Calculated properties

1. amorphous SiO2 surface with 4.1 OH groups per nm², band of the Si-O stretch of OH bonded to Si (mixed with the bend of OH bonded to Si; motion of the slab's own bonds; the higher in wavenumber of 2 such; one mode per cell) at the reacting site before the step O-H* + SiMe3(OEt) → O-SiMe2(OEt)* + CH4, 1.5 nm² cell: PBEsol (remark: not checked against measurements; one small patch, and a learned potential made the glass; rough, from few k-points) infrared intensity (per cell, summed over both in-plane directions) 41 km/mol
2. H-passivated Si(100)-2×1 surface made up of H–Si–Si–H dimers, band of the C-C stretch of CH3 bonded to C (mixed with the C-C stretch of CH2 bonded to C and Si; one mode per cell) at the reacting site after the step Si-H* + Si(nPr)Cl3 → Si-Si(nPr)Cl2* + HCl, 1.2 nm² cell: rev-vdW-DF2 (remark: not checked against measurements; the product may have lower forms) infrared intensity (per cell, field normal to the surface) 0.1 km/mol